{"formula": "single Cu adatom on Ru_1ML/Cu(111) (pseudomorphic)", "xc": "transition-state theory on r2SCAN+rVV10", "remark": "not checked against measurements; the adatom is metastable, as it's lower once it enters or rearranges the surface; the adatom is partly embedded, or the surface buckles under it; the slab's magnetism may be an artefact; the added element's arrangement is assumed; the prefactor is assumed, and may be tenfold off", "hopping rate per path in the easiest direction at 25 °C [s⁻¹]": 7.0, "hopping rate per path in the easiest direction at 100 °C [s⁻¹]": 2200, "hopping rate per path in the easiest direction at 250 °C [s⁻¹]": 1.7e+06, "hopping rate per path in the easiest direction at 400 °C [s⁻¹]": 7.1e+07}